Computed values

With HSE06-D3(BJ) on r2SCAN+rVV10 geometries, we obtain for an antiparallel bilayer of CdI2-type ZnBr2 on ZrS2 in AbC CbA stacking (sites lettered from the bottom, anions in capitals, strained to a common lattice) (remark: not checked against measurements; sensitive to the layer spacing, which this method didn't relax) a relative energy ΔE (reference: AbC AcB stacking) of 86.40 meV per unit cell.

Calculations on a HfSSe-on-SnS<sub>2</sub> heterobilayer at a fractional upper-layer shift of 5/6 of the long unit-cell diagonal from the AbC CbA registry, HfSSe ordered S-Hf-Se bottom to top (sites lettered from the bottom, anions in capitals, strained to a common lattice, AbC AcB is at 1/3) with r2SCAN+rVV10 (remark: not checked against measurements) yield a relative energy ΔE (reference: AbC AcB stacking) of 36.15 meV per unit cell, an interlayer separation measured between the facing planes of atoms of 3.409 Å and a potential step ΔV (upper minus lower vacuum) of -80.7 mV.

With HSE06-D3(BJ) on r2SCAN+rVV10 geometries, we obtain for an antiparallel bilayer of CdI2-type ZnI2 midway between AbC AcB and AbC BaC stacking (sites lettered from the bottom, anions in capitals) (remark: not checked against measurements; sensitive to the layer spacing, which this method didn't relax) a relative energy ΔE (reference: AbC AcB stacking) of 19.53 meV per unit cell.

With LDA, we obtain for ZrSSe (S-Zr-Se from the top) on ZrS<sub>2</sub> halfway between AbC AcB and AbC BaC stacking (sites lettered from the bottom, anions in capitals, strained to a common lattice) (remark: not checked against measurements) a relative energy ΔE (reference: AbC AcB stacking) of 13.71 meV per unit cell, an interlayer separation measured between the facing planes of atoms of 2.974 Å and a potential step ΔV (upper minus lower vacuum) of 67.1 mV.

Calculations on an antiparallel bilayer of MgCl2 on ZrS2 midway between AbC AcB and AbC BaC stacking (sites lettered from the bottom, anions in capitals, strained to a common lattice) with r2SCAN+rVV10 (remark: not checked against measurements) yield a relative energy ΔE (reference: AbC AcB stacking) of 14.39 meV per unit cell, an interlayer separation measured between the facing planes of atoms of 3.207 Å and a potential step ΔV (upper minus lower vacuum) of 81.7 mV.

With r2SCAN+rVV10, we obtain for a bilayer of ZrSSe (S-Zr-Se from the bottom) midway between AbC AcB and AbC BaC stacking (sites lettered from the bottom, anions in capitals) (remark: not checked against measurements) a relative energy ΔE (reference: AbC AcB stacking) of 11.20 meV per unit cell, an interlayer separation measured between the facing planes of atoms of 3.211 Å and a potential step ΔV (upper minus lower vacuum) of -131.5 mV.